According to DFT-HSE06, a regular germanium-germanium bond close to the Ge(001)/nitrided GeO2 interface (0.1 Å into the amorphous GeO2 from interface 2, at a site bonded to 3 Ge + 1 O) (remark: one site in one model; shallow levels aren't counted) has a stable charge across the gap of Ge of 0.00 e.